1. Rb2InGe4As7 (Cm): r2SCAN average volume per atom 28.8 A^3/atom
2. ZnBeGe2N4 (I-4): r2SCAN average volume per atom 10.3 A^3/atom
3. Ga2 Ge4 Ir4 Sr1 (I-42m): r2SCAN average volume per atom 18.1 A^3/atom
4. Na2Sn3I8 (C2/m): r2SCAN+rVV10 average volume per atom 39.7 A^3/atom